Computed values

PBE+U predicts that LuV4Ag3O12 (C2/m) has a highest spin moment of any atom of 0.990 Bohr magnetons.
DFT (PBE) gives ordered Cd₀.₅Zn₀.₅O (R3m) a polycrystalline shear modulus in the Voigt-Reuss-Hill approximation of 25.50 GPa, a polycrystalline Young's modulus (Hill) of 70.73 GPa, an elastic stiffness constant C11 of 141.1 GPa, an elastic stiffness constant C12 of 77.36 GPa, an elastic stiffness constant C13 of 79.20 GPa and an elastic stiffness constant C33 of 192.7 GPa.
PBE+rVV10L predicts that CoNi₃Ge₂Si₂ (P4mm) (uniaxial strain ∥ [001]: +1.6%, transverse dimensions constant) has an electronic DOS in a window of about ±0.2 eV centered on the Fermi energy of 0.225 states/eV per atom.
DFT (r2SCAN) gives L12 TiPt3 (Pm-3m) (-2.4% biaxial strain in the (001) plane) a lowest zone-center optical phonon frequency (negative if imaginary) of 88.27 cm-1.
DFT (PBE) predicts that Pt3IrGeSi3 (Pm) has a volume per atom of 15.5 Å³/atom.
DFT (r2SCAN) gives AlGaN2 (P3m1) (-2% biaxial strain in the (11-20) plane) (remark: without LO-TO splitting) a maximum zone-center phonon frequency (no LO-TO splitting) of 748 cm-1.
PBE+D4 gives BiGaO₃ (C2/m) ([001] axis strained uniaxially by +0.8%) a strain energy of 0.317 meV/atom and a uniaxial stress σ (positive in tension) of 0.925 GPa.
DFT (PBEsol) predicts that YGaAl₂N₄ (C2/m) ([100] axis strained uniaxially by -1%) has a volume per atom of 10.1 Å³/atom.